aqueous Si-O scission with HF₂⁻ as the etching species (SiF₃-OSi(OH)₃ cluster for SiO₂), 3 additional explicit water molecules, 1 M etchant, associative mechanism; ωB97M-V/C-PCM//B3LYP-D4 (remark: this method missed its lab check; the change with temperature is unreliable); decadic logarithm of the Eyring–Polanyi rate per bond in s⁻¹ at 80 °C with etchant at 1 mol dm⁻³: 9.2
oxidative attack of peracetic acid on the Si–Sn bond of Si(OH)₃–SnH₃ (a cluster mimicking SiGeSn) in aqueous medium, stepwise oxidative pathway, 1 M etchant, 3 added explicit waters; ωB97M-V/C-PCM//B3LYP-D4 (remark: this method missed its lab check; the change with temperature is unreliable); decadic logarithm of the Eyring–Polanyi rate per bond in s⁻¹ at 80 °C with etchant at 1 mol dm⁻³: 0.4
wet-etch step in which aqueous F⁻ breaks the Si-O bond of the SiO₂ cluster model Si(OH)₂F-OSi(OH)₃, 3 additional explicit water molecules, 1 M etchant, associative mechanism; DLPNO-CCSD(T)/CBS//B3LYP-D4 plus ωB97M-V/SMD solvation (remark: this method missed its lab check; the change with temperature is unreliable); decadic logarithm of the Eyring–Polanyi rate per bond in s⁻¹ at 80 °C with etchant at 1 mol dm⁻³: 2.6
aqueous cleavage of the Al-F bond of [AlF(H2O)4-F]⁺ by F⁻, 1 M etchant, 3 more waters treated explicitly, bond from the metal to the incoming group forms first; PBE0-D3(BJ)/SMD//B3LYP-D4 (remark: this method missed its lab check; the change with temperature is unreliable; ωB97M-V's barriers on metals are below measured ones); decadic logarithm of the Eyring–Polanyi rate per bond in s⁻¹ at 80 °C with etchant at 1 mol dm⁻³: 4.0
reaction Si(OH)F₂-OSiH₃ + HO₂⁻ (aq, Si-O cleavage, anion O-O bond kept, SiO₂ cluster model), 3 additional explicit water molecules, 1 M etchant, associative mechanism; LC-ωPBE-D3(BJ)/SMD//B3LYP-D4 (remark: this method missed its lab check; the change with temperature is unreliable); decadic logarithm of the Eyring–Polanyi rate per bond in s⁻¹ at 80 °C with etchant at 1 mol dm⁻³: 0.4
the aqueous oxidation of the Si-H bond of Si(SiH3)(SnH3)(OH)-H (a cluster model of SiGeSn) by peracetic acid, 3 further explicit waters, etchant at 1 mol/L, multistep oxidation; LC-ωPBE-D3(BJ)/SMD//B3LYP-D4 (remark: this method missed its lab check; the change with temperature is unreliable); decadic logarithm of the Eyring–Polanyi rate per bond in s⁻¹ at 80 °C with etchant at 1 mol dm⁻³: -9.0
Si nitride Si-N bond cleavage by HF₂⁻ (Si(NH₂)F₂-NHSiH₃ cluster, aqueous phase), 3 additional explicit water molecules, 1 M etchant, associative mechanism; ωB97M-V/C-PCM//B3LYP-D4 (remark: this method missed its lab check; the change with temperature is unreliable; ωB97M-V's Si-N barriers are far below those from measured etch rates); decadic logarithm of the Eyring–Polanyi rate per bond in s⁻¹ at 80 °C with etchant at 1 mol dm⁻³: 5.8
NH₄⁺-assisted Si–O cleavage by aqueous HF₂⁻ in the Si(OSiH₃)(OH)₂-OSiH₃ model of SiO₂, associative mechanism, 3 additional explicit waters, preformed etchant complex at 1 mol/L; PBE0-D3(BJ)/SMD//B3LYP-D4 (remark: this method missed its lab check; the change with temperature is unreliable); lg(k/s⁻¹) per bond from Eyring theory at 80 °C and c(preassociated etchant) = 1 mol/L: 2.6